1. P63mc phase of ZnO incorporating 2.6×10²¹ In atoms per cm³ in place of 6.25% of its Zn atoms, periodically repeated neutral dopants, lattice constants fixed at the undoped r2SCAN values, no SOC: DFT (r2SCAN) (remark: not checked against measurements) rigid-band EF − E_CBM of the pure host at equal electron concentration 1.769 eV, g(EF) of the undoped host in the rigid-band model at equal electron concentration 3.3e+21 per eV per cm³
2. crystalline SiGe (F-43m) containing 6.25 Bi_Ge impurities per hundred Ge sites (1.5×10²¹ cm⁻³), periodically doped ordered alloy, neutral impurities, r2SCAN cell parameters from before doping, excluding SOC: LAK on r2SCAN geometries (remark: not checked against measurements; the Fermi level is uncertain; the sampled k-points may miss some valleys) Fermi energy EF above the conduction-band minimum (CBM) 0.352 eV
3. 3C-SiC (F-43m) with As on 3.7% of the Si sites (1.8×10²¹ cm⁻³), periodic array of neutral dopants, at the undoped r2SCAN lattice, no spin-orbit coupling: DFT (r2SCAN) (remark: not checked against measurements) EF relative to the CB edge (undoped host, equal number of excess electrons, jellium countercharge) 0.712 eV
4. SnO2 (P42/mnm) with P on 4.17% of the Sn sites (1.1×10²¹ cm⁻³), periodic array of neutral dopants, at the undoped r2SCAN lattice, no spin-orbit coupling: TASK on r2SCAN geometries (remark: not checked against measurements) rigid-band EF − E_CBM of the pure host at equal electron concentration 1.210 eV, g(EF) of the undoped host in the rigid-band model at equal electron concentration 1.8e+21 per eV per cm³
5. InP (F-43m) with S on 3.12% of the P sites (6.1×10²⁰ cm⁻³), periodic array of neutral dopants, at the undoped r2SCAN+rVV10 lattice, no spin-orbit coupling: DFT (r2SCAN) (remark: not checked against measurements) rigid-band EF − E_CBM of the pure host at equal electron concentration 0.920 eV, g(EF) of the undoped host in the rigid-band model at equal electron concentration 3.7e+21 per eV per cm³
6. Si-doped GaAs (F-43m, 3.4×10²⁰ cm⁻³, 1.56% of Ga sites substituted), periodically repeated neutral dopants, lattice constants fixed at the undoped r2SCAN values, no SOC: DFT (r2SCAN) (remark: not checked against measurements; the sampled k-points may miss some valleys) EF relative to the CB edge (undoped host, equal number of excess electrons, jellium countercharge) 0.623 eV
7. crystalline GaAs (F-43m) containing 6.25 Se_As impurities per hundred As sites (1.4×10²¹ cm⁻³), periodically repeated neutral dopants, lattice constants fixed at the undoped r2SCAN values, no SOC: TASK on r2SCAN geometries (remark: not checked against measurements) rigid-band EF − E_CBM of the pure host at equal electron concentration 0.816 eV, g(EF) of the undoped host in the rigid-band model at equal electron concentration 6.2e+21 per eV per cm³
8. 3C-SiC:P (F-43m, [P] = 1.5×10²¹ cm⁻³, 3.12% of C sites), periodically repeated neutral dopants, lattice constants fixed at the undoped r2SCAN values, no SOC: LAK on r2SCAN geometries (remark: not checked against measurements) Fermi energy EF above the conduction-band minimum (CBM) 0.580 eV